Computed values

Within DFT (PBE), B5NP2As2 (R3m) is found to have a volume of 12 Å³/atom.